With HSE06, we obtain for wurtzite-structure GaN with 25% of its cation sites occupied by Er (zero stress, single Ga36Er12N48 SQS, monodomain state) (remark: not checked against measurements) a 33 component of the piezoelectric stress tensor e of 1.53 C/m2, a 31 component of the piezoelectric stress tensor e of -0.57 C/m2, a 15 component of the piezoelectric stress tensor e of -0.30 C/m2 and an e31,f of -1.26 C/m2.
Calculations on the etch step (*Si)2(*SiH)Si(OH) + HCl(g) → (*Si)2SiCl(OH) + *SiH2 (HCl breaking the Si-Si dimer bond) on Si(100)-(2×1):H,OH in which every dimer carries one OH and one H and every OH sits on the same side of the row (1.18 nm² surface cell) with transition-state theory on r2SCAN+rVV10 (remark: this method missed its lab check on barriers) yield a log10 of the rate in s⁻¹ at which a free site reacts over the barrier with the gas at 1 Torr, 25 °C of -5.1, a log10 of the rate in s⁻¹ at which a free site reacts over the barrier with the gas at 1 Torr, 250 °C of -1.9, a log10 of the rate in s⁻¹ at which a free site reacts over the barrier with the gas at 1 Torr, 600 °C of 0.0, a log10 k_ads→TS (s⁻¹) at 25 °C, adsorbed state as reactant of -3.1, a log10 k_ads→TS (s⁻¹) at 250 °C, adsorbed state as reactant of 3.7 and a log10 k_ads→TS (s⁻¹) at 600 °C, adsorbed state as reactant of 7.3.
With optB88-vdW//rev-vdW-DF2, we obtain for MeCpH adsorbed on Rh(211) (MeCpH: 1-methylcyclopentadiene) (remark: the same calculation in rev-vdW-DF2 missed its lab check on binding energies) a free energy of adsorption with harmonic vibrational contributions at 200 °C and 10 Pa of -1.42 eV, a free energy of adsorption with harmonic vibrational contributions at 300 °C and 10 Pa of -1.14 eV and a free energy of adsorption with harmonic vibrational contributions at 400 °C and 10 Pa of -0.85 eV.
With r2SCAN-D4//ωB97X-D3(BJ), we obtain for gaseous AlHBr2 (name: dibromohydridoaluminium) an adiabatic ionization potential of 10.14 eV.
With HSE06 ΔSCF on r2SCAN geometries, we obtain for an O atom (neighbours Ga at 1.84 Å (which has 4 O), Zn at 1.91 Å (4 O), Zn at 2.01 Å (3 O); 3.02 Å from the defect) at interstitial H (charge -1; as H on metal; nearest metals Zn at 1.7 Å, Zn at 1.8 Å, Ga at 3.3 Å, In at 3.5 Å and In at 3.6 Å) in low-density amorphous structure of InGaZnO4 at 5.24 grams per cubic centimetre (remark: not checked against measurements; a learned potential made the glass; usually not the lowest form at this charge; includes a lasting rearrangement of the glass; without the cell's charged background, about 0.2 eV higher per unit of positive charge) an EB(O 1s) − ⟨EB(O 1s, defect-free film)⟩ of 0.21 eV.
Calculations on one Mn atom on substrate-free monolayer 1H-MoSe2 with a Mo-centred vacancy complex that includes all six Se neighbours, three from each face (relaxed adsorption geometry) with r2SCAN+rVV10 yield a Mn Bader charge of 0.64 e, a Hirshfeld spin population of Mn, N↑ − N↓ of 4.38 Bohr magnetons, a N↑ − N↓ of 3 Bohr magnetons, a shortest Mn–Se interatomic distance of 2.47 angstrom and a shortest Mn–Mo interatomic distance of 2.81 angstrom.
Calculations on the reaction SiHCH3* → SiCH3* + H* on Si-terminated NbSi2(10-12) with r2SCAN+rVV10//rev-vdW-DF2 (remark: not checked against measurements) yield a ΔrE for separately adsorbed species of -0.43 eV.
With RPBE//rev-vdW-DF2, we obtain for the reaction Ir(acac)(CO)2(g) + SiH2Cl2(g) → IrSi(s) + CH3C(O)CHCCH2(g) + 1/2 CO2(g) + 3/2 CO(g) + 2 HCl(g) + 1/2 H2O(g) (acac: acetylacetonate) (remark: this method missed its lab check, putting depositions too far uphill) a reaction energy (electronic) of 2.56 eV, a thermodynamic driving force as ΔG of reaction at 200 °C, each gas at 1 bar of -0.14 eV, a thermodynamic driving force as ΔG of reaction at 300 °C, each gas at 1 bar of -0.65 eV and a thermodynamic driving force as ΔG of reaction at 400 °C, each gas at 1 bar of -1.16 eV.